Calculated properties

Formula; Space group; Case; Method; Remark; Result
tetragonal NbAs; #109; dilute solid solution of silver; r²SCAN; it replaces Nb; "ΔH_soln (at solute saturation) 2.40 eV; volume change ΔV 5.7 Å³ per solute atom"
antiperovskite Mn4N; Pm-3m; dilute Si solute; r²SCAN; it replaces Mn; "ΔH_soln (at solute saturation) 1.25 eV; volume change ΔV -1.8 Å³ per solute atom; impurity moment μ_imp -0.2 Bohr magnetons"
L10 NiPt; P4/mmm; dilute Mg solute; r²SCAN; it replaces Ni; "ΔH_soln (at solute saturation) 0.37 eV; volume change ΔV 4.6 Å³ per solute atom"
tetragonal InCo2Zr2; #127; dilute solid solution of strontium; r²SCAN; it replaces Zr; "ΔH_soln (at solute saturation) 3.13 eV; volume change ΔV 12.2 Å³ per solute atom"
hexagonal WC; -; dilute solid solution of manganese; r²SCAN; it replaces W; "ΔH_soln (at solute saturation) 1.38 eV; volume change ΔV -4.2 Å³ per solute atom"
cubic Cu6YO8; #225; dilute solid solution of aluminum; r²SCAN; it replaces Y; "ΔH_soln (at solute saturation) 1.64 eV; volume change ΔV -16.8 Å³ per solute atom"
tetragonal Mo2N; #141; dilute solid solution of gold; r²SCAN; it replaces Mo; "ΔH_soln (at solute saturation) 1.92 eV; volume change ΔV 5.5 Å³ per solute atom"
monoclinic Ni4GeSi3; #11; dilute solid solution of arsenic; r²SCAN; it replaces Ge; "ΔH_soln (at solute saturation) 0.31 eV; volume change ΔV 0.8 Å³ per solute atom"
tetragonal Al2Pd5Y; #139; dilute solid solution of copper; r²SCAN; it replaces Al; "ΔH_soln (at solute saturation) 0.16 eV; volume change ΔV -2.2 Å³ per solute atom"
cubic NbN; -; dilute boron-for-nitrogen substitution; r²SCAN; -; "ΔH_soln (at solute saturation) -0.03 eV; volume change ΔV 3.1 Å³ per solute atom"
delta-TaN; Fm-3m; dilute Sr solute on Ta's site; r²SCAN; -; "ΔH_soln (at solute saturation) -0.49 eV; volume change ΔV 14.8 Å³ per solute atom"
Chevrel-phase Mo6BaS8; -; dilute solid solution of rhodium; r²SCAN; it replaces Mo; "ΔH_soln (at solute saturation) 0.05 eV; volume change ΔV -2.6 Å³ per solute atom"